Simulation summary

At the LDA level, WMo₅N₃ (P3m1) (+3% biaxial strain in the (0001) plane) shows an electronic density of states near the Fermi level (within about 0.2 eV) of 0.648 states/eV per atom.
At the r²SCAN level, Hf2OCl5 (I4/mmm) (-1% biaxial strain in the (001) plane) shows an electronic density of states near the Fermi level (within about 0.2 eV) of 0.303 states/eV per atom, an elastic strain energy of 2.948 meV per atom and a mean biaxial stress (tension positive) of -1.644 GPa.
According to PBEsol, Ru₄Pt (Immm) has an electronic density of states near the Fermi level (within about 0.2 eV) of 0.854 states/eV per atom.
At the HSEsol+SOC level, Hf₃Ti₂In₃ (Immm) (+2.4% shear strain between [001] and [100]) shows an electronic density of states near the Fermi level (within about 0.2 eV) of 0.534 states/eV per atom.
At the r2SCAN+SOC level, RuNi₂Al₃ (P4/mmm) shows an electronic density of states near the Fermi level (within about 0.2 eV) of 0.337 states/eV per atom.
At the r2SCAN+rVV10 level, YCoC (P4₂/mmc) shows an electronic density of states near the Fermi level (within about 0.2 eV) of 0.451 states/eV per atom, a spin polarization near EF of -21.80 % and a largest local magnetic moment (spin contribution) of 1.224 Bohr magnetons.
At the PBEsol level, BaLa₂Ir (R3̄m) (on the lattice of BaLa2Co) shows an electronic density of states near the Fermi level (within about 0.2 eV) of 0.960 states/eV per atom, a mean Fermi velocity ⟨vF⟩ of 3.136 10⁵ m/s, a Hill shear modulus of 10.22 GPa, a Young's modulus (Voigt–Reuss–Hill average) of 27.26 GPa, a second-order elastic constant C11 of 54.46 GPa and a second-order elastic constant C12 of 18.23 GPa.
According to PBEsol, TaWCo₆ (I4mm) has an electronic density of states near the Fermi level (within about 0.2 eV) of 1.092 states/eV per atom.
According to r²SCAN, Zr₂IrNi₃Si₄ (P4̄m2) has an electronic density of states near the Fermi level (within about 0.2 eV) of 0.351 states/eV per atom.
At the r²SCAN level, Ru₂CuAl₃ (P4/mmm) shows an electronic density of states near the Fermi level (within about 0.2 eV) of 0.302 states/eV per atom, a Hill shear modulus of 111.4 GPa, a Young's modulus (Voigt–Reuss–Hill average) of 278.2 GPa, a second-order elastic constant C11 of 322.8 GPa, a second-order elastic constant C12 of 123.0 GPa and a second-order elastic constant C13 of 110.3 GPa.
At the LDA level, Co₅Ni₃ (Cmmm) (+2.25% uniaxial strain along [100]) shows an electronic density of states near the Fermi level (within about 0.2 eV) of 1.156 states/eV per atom, a spin polarization near EF of -71.51 % and a largest local magnetic moment (spin contribution) of 1.629 Bohr magnetons.
In the lab, unstrained MnTe (NiAs type, P63/mmc) shows an ordered moment of 5 μB (for Mn). According to rev-vdW-DF2, manganese telluride (P4/nmm) (on the lattice of CoTe) has an electronic density of states near the Fermi level (within about 0.2 eV) of 0.801 states/eV per atom, a mean Fermi velocity ⟨vF⟩ of 2.670 10⁵ m/s, a spin polarization near EF of 23.26 % and a largest local magnetic moment (spin contribution) of 1.717 Bohr magnetons.
According to PBEsol, C15 TiCr₂ (at 8 GPa) has an electronic density of states near the Fermi level (within about 0.2 eV) of 0.531 states/eV per atom.
According to PBEsol, Pd₅SnGe (P4/mmm) has an electronic density of states near the Fermi level (within about 0.2 eV) of 0.166 states/eV per atom.
At the BLYP level, PtCuAl6 (P4/mmm) (at 6 GPa) shows an electronic density of states near the Fermi level (within about 0.2 eV) of 0.345 states/eV per atom.
According to OFR2, NbMo₈ (I4/mmm) has an electronic density of states near the Fermi level (within about 0.2 eV) of 0.529 states/eV per atom.
According to vdW-DF2, YPtP (P-6m2) has an electronic density of states near the Fermi level (within about 0.2 eV) of 0.411 states/eV per atom, a mean Fermi velocity ⟨vF⟩ of 4.404 10⁵ m/s, a Hill shear modulus of 32.56 GPa, a Young's modulus (Voigt–Reuss–Hill average) of 88.56 GPa, a second-order elastic constant C11 of 177.7 GPa and a second-order elastic constant C12 of 131.4 GPa.
According to optPBE-vdW, La₄SnSiGe₄ (P4/m) (remark: doubtful) has an electronic density of states near the Fermi level (within about 0.2 eV) of 0.474 states/eV per atom.
At the HSE12s level, YGa (Cmcm) (-1% uniaxial strain along [100]) shows an electronic density of states near the Fermi level (within about 0.2 eV) of 0.689 states/eV per atom, a mean Fermi velocity ⟨vF⟩ of 3.404 10⁵ m/s, an elastic strain energy of 0.740 meV per atom and a stress along the uniaxial loading direction (positive for tension) of -0.945 GPa.
According to PBEsol, Ti₂Ag (I4/mmm) has an electronic density of states near the Fermi level (within about 0.2 eV) of 0.734 states/eV per atom and a mean Fermi velocity ⟨vF⟩ of 3.292 10⁵ m/s.
According to LDA, Mn7Ge (Fm-3m) has an electronic density of states near the Fermi level (within about 0.2 eV) of 2.003 states/eV per atom, a spin polarization near EF of 9.14 % and a largest local magnetic moment (spin contribution) of 2.549 Bohr magnetons.
At the HSE06 level, CrTiNbN3 (I4mm) (remark: not the ground state) shows an electronic density of states near the Fermi level (within about 0.2 eV) of 0.340 states/eV per atom, a spin polarization near EF of 15.92 % and a largest local magnetic moment (spin contribution) of 2.651 Bohr magnetons.
At the r²SCAN level, PdAuAg₂Sn₆ (P2) (+0.8% uniaxial strain along [100]) shows an electronic density of states near the Fermi level (within about 0.2 eV) of 0.383 states/eV per atom, an elastic strain energy of 0.162 meV per atom and a stress along the uniaxial loading direction (positive for tension) of 0.310 GPa.
At the HSE06 level, Mo₂WN (P6₃/mmc) shows an electronic density of states near the Fermi level (within about 0.2 eV) of 0.466 states/eV per atom.
At the LDA level, TiPt₃ (Pmmn) shows an electronic density of states near the Fermi level (within about 0.2 eV) of 0.444 states/eV per atom.
At the r2SCAN-L level, TaSe2 (Fmm2) shows an electronic density of states near the Fermi level (within about 0.2 eV) of 0.814 states/eV per atom and a mean Fermi velocity ⟨vF⟩ of 2.552 10⁵ m/s.
At the revTPSS level, FeMn (R3̄m) (remark: not the ground state; doubtful) shows an electronic density of states near the Fermi level (within about 0.2 eV) of 1.654 states/eV per atom and a mean Fermi velocity ⟨vF⟩ of 3.073 10⁵ m/s.
According to r2SCAN+rVV10, Pt₂NiRu₃ (R3m) (on the lattice of Pt2NiAl3) has an electronic density of states near the Fermi level (within about 0.2 eV) of 1.120 states/eV per atom.
At the LDA level, chromium monosilicide (P2₁/c) (-2% uniaxial strain along [100]) shows an electronic density of states near the Fermi level (within about 0.2 eV) of 0.647 states/eV per atom.
At the r2SCAN+SOC level, Ag₂Tl (Cmcm) shows an electronic density of states near the Fermi level (within about 0.2 eV) of 0.278 states/eV per atom.
According to r²SCAN, Al₅N₃PAs (R3m) has an electronic density of states near the Fermi level (within about 0.2 eV) of 0.095 states/eV per atom.
At the r²SCAN level, FePtNi4 (C2/m) shows an electronic density of states near the Fermi level (within about 0.2 eV) of 0.638 states/eV per atom, a spin polarization near EF of -55.62 % and a largest local magnetic moment (spin contribution) of 3.147 Bohr magnetons.